DFT results

According to r2SCAN, Ba-site Hf in CaC2-type BaO2 (1 of 16 replaced) (remark: doubtful: the cells may differ in a second way, such as a distortion that only some of them made, so their differences needn't come from the stated change) has a total magnetization of the cell of 2 μB and a largest on-site spin moment of 0.664 μB. According to HSE12s, Ca3ZnN in Pm-3m has a Poisson's ratio νH in the Hill approximation of 0.213, a longitudinal acoustic velocity (polycrystalline average) of 5.856 km s⁻¹, a shear sound speed (polycrystalline) of 3.535 km s⁻¹ and an elastic Debye temperature θD of 406.4 K.